[DFT (r2SCAN)] Au₂AgCu in Cmmm: electron-phonon coupling strength λ = 0.252, electronic mean free path ℓ at 300 K = 25.16 nm
[DFT (PBEsol)] TiIr in Cmcm, lattice fixed to that of VIr: electron-phonon coupling strength λ = 0.483, electronic mean free path ℓ at 300 K = 5.509 nm
[DFT (r2SCAN)] LuAu₂In in Fm3̄m: electron-phonon coupling strength λ = 0.672, electronic mean free path ℓ at 300 K = 6.532 nm
[DFT (r2SCAN)] HfTaNbSi₆ in P2: electron-phonon coupling strength λ = 0.254, electronic mean free path ℓ at 300 K = 16.42 nm